crystal & space group & functional & remark & electron effective mass m* [mₑ] \\
\hline
BaBSe3 & P1 & mBEEF & - & 0.98 \\
Cd2MnI2Cl4 & C2/m & optPBE-vdW & - & 0.59 \\
ordered HfSe1.75S0.25 & Cm & rVV10 & doubtful & 0.51 \\
Cs2Ag2HfSe4 & C222 & DFT (PBEsol) & - & 0.30 \\
MgZn3S2Te2 & R3m & HSE06 hybrid DFT & - & 0.19 \\
MgSb2 & I4122 & DFT (PBEsol) & - & 0.17 \\
AuCuGa2O4 & P-6m2 & LDA+U & doubtful: the gap is so narrow that the bands may be inverted & 0.42 \\
RbBaCO3F & P-6m2 & DFT (PBEsol) & - & 0.57 \\
SrCaSn2Te3S & Pm & r2SCAN meta-GGA & doubtful & 0.31 \\
Lu2IClBr4 & P1 & TASK & doubtful & 1.08 \\
RbNaBe2P2 & P4mm & r2SCAN+D4 & - & 0.31 \\
ordered Sn0.25Ge0.75Te2 & P-4 & MVS & - & 0.32 \\
Ca6SiGeO2 & Imm2 & r2SCAN meta-GGA & - & 0.08 \\
Ba3As6N8O6 & P-3 & MGGAC & - & 0.43 \\
Ga5NPAs3 & Cm & r2SCAN+D3(BJ)-ATM & - & 0.06 \\
KMg2Cd2As3 & R-3m & HSE06 hybrid DFT & - & 0.09 \\
Ba2SH2 & I4/mmm & DFT (PBEsol) & - & 0.50 \\
Sr2SeH2 & I4/mmm & DFT-LDA & - & 0.40 \\
Cd6S5Te & P3m1 & r2SCAN meta-GGA & doubtful: the gap is so narrow that the bands may be inverted & 0.13 \\
ordered BaS0.25Se0.75 & P4/mmm & GLLB-SC & doubtful & 0.44 \\
N2Se3O & Cc & DFT-LDA & doubtful & 2.79 \\
BaAg2SiS3Se & P1 & r2SCAN meta-GGA & - & 0.27 \\
Cd3Be2S4Se & R3m & DFT (PBEsol) & - & 0.16 \\
PbSi4O9 & C2 & r2SCAN+rVV10 & doubtful & 1.32 \\
RbICl2 (rubidium dichloroiodide) & P63/mmc & HSE06 hybrid DFT & - & 0.97 \\
ScBiO2I2 & P4mm & r2SCAN+D3(BJ) & - & 3.18 \\
MgSn2S2Se & I4/mmm & r2SCAN meta-GGA & doubtful: two programs disagree under PBEsol & 0.30 \\
Mg2LiInS4 & I-42m & DFT-LDA & - & 0.28 \\
La2ZnPdO6 & R-3 & r2SCAN meta-GGA & - & 1.42 \\
FrLiHgTeSe & C2221 & mBEEF & - & 0.16 \\
MgSi2O5 & Cmcm & r2SCAN+rVV10 & - & 0.44 \\
Cu2In2STe3 & C2 & r2SCAN meta-GGA & - & 0.06 \\